First-principles data

We ran DFT (PBEsol) on Br5 Cl1 Rb2 W1 in I4mm, tetragonal and found that its DOS within ~0.4 eV of E_F is 0.785 states/eV per atom.
When Ga substituting for Al (7-fold site) in SrY2Ag2Al7 in R-3m (1 in 28) is calculated with DFT (PBEsol), the DOS within ~0.4 eV of E_F is 0.403 states/eV per atom.
When ScTe in P63/mmc is calculated with r²SCAN+SOC, the DOS within ~0.4 eV of E_F is 0.658 states/eV per atom.
We ran r²SCAN+SOC on Bi_Ge in ordered Mg2IrGe0.5Si0.5 in P-6m2, hexagonal (1 in 4) and found that its DOS within ~0.4 eV of E_F is 0.257 states/eV per atom.
We ran WC on Ba4 Ge1 P1 in P4/mmm, tetragonal (remark: doubtful: the average over energy may be far from the value at the Fermi level itself, and can even change the other way) and found that its DOS within ~0.4 eV of E_F is 0.986 states/eV per atom.
When Sr substituting for K (6-fold site) in K4PtP2 in R-3m (1 in 16) is calculated with DFT (PBEsol) (remark: doubtful: a missing or small moment may come from starting with too little spin, or none), the DOS within ~0.4 eV of E_F is 0.625 states/eV per atom.
We ran DFT (PBEsol) on Au1 Zn2 Zr1 in F-43m, cubic and found that its DOS within ~0.4 eV of E_F is 0.339 states/eV per atom.
When LaGe3 in R-3m is calculated with r2SCAN meta-GGA, the DOS within ~0.4 eV of E_F is 0.402 states/eV per atom.
We ran WC on Ru6RhAl7 in P4/mmm and found that its DOS within ~0.4 eV of E_F is 0.689 states/eV per atom.
When Ga1 Ge1 Ni2 O6 in R3, rhombohedral is calculated with rev-vdW-DF2, the DOS within ~0.4 eV of E_F is 0.264 states/eV per atom, the spin polarization near the Fermi level is 73.78 % and the maximum local spin moment is 1.192 μ_B.
When Al4 Co2 Ni1 Rh1 in R-3m, rhombohedral is calculated with optB86b-vdW, the DOS within ~0.4 eV of E_F is 0.499 states/eV per atom, the spin polarization near the Fermi level is 5.44 % and the maximum local spin moment is 0.472 μ_B.
When C4 Nb1 Ta2 V1 in R-3m, rhombohedral is calculated with r²SCAN+rVV10, the DOS within ~0.4 eV of E_F is 0.373 states/eV per atom.
When L12 Pt3Al is calculated with optB88-vdW, the DOS within ~0.4 eV of E_F is 0.624 states/eV per atom.
We ran optB86b-vdW on Si_P in NiAs-type aluminum phosphide in P6_3/mmc, hexagonal (2.78% Si) and found that its DOS within ~0.4 eV of E_F is 0.205 states/eV per atom.
When Ag1 In3 Ni2 in Cmmm, orthorhombic is calculated with HISS, the DOS within ~0.4 eV of E_F is 0.290 states/eV per atom.
We ran DFT-LDA on Ag1 Cr2 Cu1 Se8 Sn2 in Imm2, orthorhombic and found that its DOS within ~0.4 eV of E_F is 0.338 states/eV per atom, its spin polarization near the Fermi level is 23.08 % and its maximum local spin moment is 2.871 μ_B.